Computed values

Within HSE06, GeTiO4 in P21/c, no. 14 (using the GeSiO4 cell parameters) is found to have a computed band gap of 3.94 eV.

Ca2NiRh in Immm was studied in LDA, where its computed band gap equals 0.00 eV.

Experiment gives MgF2 (P42/mnm) a band gap of 12.0 eV. Within PBEsol+D3(BJ), rutile magnesium difluoride in P42/mnm, no. 136 (Pnnm starting model) is found to have a computed band gap of 7.04 eV.

ZrNi6P4 in P-6m2 was studied in r2SCAN-L, where its computed band gap equals 0.00 eV.

RuRhGaGe in F-43m (on the lattice of RuCoGaGe) was studied in HSE12s, where its computed band gap equals 0.00 eV.

Within evGW@r2SCAN, Ga3AlP2Sb2 in Pmm2, no. 25 is found to have a computed band gap of 1.14 eV.

LaAuO3 in Ama2, no. 40 was studied in revPBE0, where its computed band gap equals 4.31 eV.

Within LDA (VWN), NiPt5Co2 in I4/mmm is found to have a computed band gap of 0.00 eV.

HfSiC2 in Pmc21, no. 26 (biaxial ε∥ = -2.4%, (001) plane) was studied in B3LYP, where its computed band gap equals 1.29 eV.

Within DSH, Ga2Al4PNAs4 in Cm, no. 8 (shear strain of +1.5% between the [001] and [010] directions) is found to have a computed band gap of 1.15 eV.

Within PBEsol, Al2BAs3 in Imm2, no. 44 (biaxial ε∥ = -0.5%, (100) plane) is found to have a computed band gap of 0.62 eV.

LaNbS4 in P2/c was studied in optB88-vdW, where its computed band gap equals 0.96 eV.

Within HSE06, KCdP in P-6m2, no. 187 is found to have a computed band gap of 0.88 eV.

FeCu4S4 in I-42m, no. 121 (ε = +3% along [001], all other strain components zero) was studied in HISS, where its computed band gap equals 0.00 eV.

SnSiO4 in Cmmm, no. 65 was studied in HSE06, where its computed band gap equals 4.23 eV.

Within LDA, CsTl2NbTe4 in I-42m, no. 121 is found to have a computed band gap of 1.53 eV.

Within HSE06, W2ZnSi3 in P4mm is found to have a computed band gap of 0.00 eV.

NaRuF6 in R-3, no. 148 was studied in r2SCANh, where its computed band gap equals 3.24 eV.

V2Ni in Fmmm was studied in MS1, where its computed band gap equals 0.00 eV.

L21 NbCo2Al (shear strain of +4.5% between the [001] and [110] directions) was studied in HSE06, where its computed band gap equals 0.00 eV.

B2AsSb in R3m, no. 160 ([1-100] axis strained uniaxially by +3%) was studied in LDA, where its computed band gap equals 0.45 eV.

Within r2SCAN+SOC, Ta2ZnAl in Amm2, no. 38 (biaxial ε∥ = +3%, (001) plane) is found to have a computed band gap of 0.00 eV.

Zn2TeCl2 in C2/m, no. 12 was studied in PBEsol+D3(BJ), where its computed band gap equals 0.00 eV.

Within LDA, Rb2PtS2 in Immm, no. 71 (using the K2PtS2 cell parameters) is found to have a computed band gap of 1.20 eV.